* Mn₃O₄ (manganomanganic oxide) (I4₁/amd): PBE+U ΔEf -2.02 eV atom⁻¹ [measured: formation enthalpy -1387 kJ/mol (298 K)]